V2O3 (Pbcn) by r2SCAN+U fit to orders → magnon bandwidth W from a fit to the energies of magnetic configurations 75 meV, Curie–Weiss temperature ΘCW from exchange parameters fitted to magnetic orderings 168 K, MFA Curie temperature from a fit to different magnetic orderings 168 K, spin stiffness D (fit to magnetic orderings) 62 meV Å²; vs experiment: V2O3 (R-3c): Curie-Weiss temperature = -600 K (powder, metallic state, below 400 K)
CrNCl (Pmmn) by r2SCAN+rVV10 fit to orders → magnon bandwidth W from a fit to the energies of magnetic configurations 649 meV, Curie–Weiss temperature ΘCW from exchange parameters fitted to magnetic orderings 1627 K, mean-field magnetic ordering temperature from energy mapping 1627 K
CrTeI (I4_1md) by r2SCAN+rVV10 fit to orders → magnon bandwidth W from a fit to the energies of magnetic configurations 151 meV, Curie–Weiss temperature ΘCW from exchange parameters fitted to magnetic orderings 523 K, MFA Curie temperature from a fit to different magnetic orderings 523 K, spin stiffness D (fit to magnetic orderings) 125 meV Å²
VSBr (P2_1/m) by r2SCAN+rVV10 fit to orders → magnon bandwidth W from a fit to the energies of magnetic configurations 514 meV, Curie–Weiss temperature ΘCW from exchange parameters fitted to magnetic orderings 1094 K, mean-field magnetic ordering temperature from energy mapping 1094 K
CrSI (Pmmn) by r2SCAN+rVV10 fit to orders → magnon bandwidth W from a fit to the energies of magnetic configurations 88 meV, Curie–Weiss temperature ΘCW from exchange parameters fitted to magnetic orderings 346 K, MFA Curie temperature from a fit to different magnetic orderings 346 K, spin stiffness D (fit to magnetic orderings) 60 meV Å²
Cr2Se2IBr (Pm) by r2SCAN+rVV10 fit to orders → magnon bandwidth W from a fit to the energies of magnetic configurations 126 meV, Curie–Weiss temperature ΘCW from exchange parameters fitted to magnetic orderings 487 K, mean-field magnetic ordering temperature from energy mapping 487 K
GdHBr (R-3m) by r2SCAN+rVV10 fit to orders → magnon bandwidth W from a fit to the energies of magnetic configurations 11 meV, Curie–Weiss temperature ΘCW from exchange parameters fitted to magnetic orderings -125 K, mean-field magnetic ordering temperature from energy mapping 107 K
Cr2Se2S (C2/c) by r2SCAN+rVV10 fit to orders → magnon bandwidth W from a fit to the energies of magnetic configurations 107 meV, Curie–Weiss temperature ΘCW from exchange parameters fitted to magnetic orderings 379 K, MFA Curie temperature from a fit to different magnetic orderings 379 K, spin stiffness D (fit to magnetic orderings) 177 meV Å²
Mn2F5 (C2/m) by r2SCAN+U fit to orders → magnon bandwidth W from a fit to the energies of magnetic configurations 111 meV, Curie–Weiss temperature ΘCW from exchange parameters fitted to magnetic orderings 345 K, spin-wave velocity (total-energy mapping) 8.3 km/s, Néel temperature in the mean-field approximation from a fit to the energies of magnetic configurations 460 K; vs experiment: Mn2F5 (phase not stated): Curie-Weiss temperature = -45 K (magnetic susceptibility)
perovskite LuNiO3 (Pnma) by r2SCAN+U fit to orders → magnon bandwidth W from a fit to the energies of magnetic configurations 822 meV, Curie–Weiss temperature ΘCW from exchange parameters fitted to magnetic orderings 795 K, MFA Curie temperature from a fit to different magnetic orderings 795 K, spin stiffness D (fit to magnetic orderings) 929 meV Å²